{"compound": "ordered PbSn3Se2.5S1.5", "space_group": "No. 8", "method": "SOGGA", "remark": "doubtful: it includes the strain energy of another functional's geometry", "energy of mixing ΔE_mix (reference states: PbSn3S4 and PbSn3Se4, both in space group Pm) [meV/atom]": 10.66}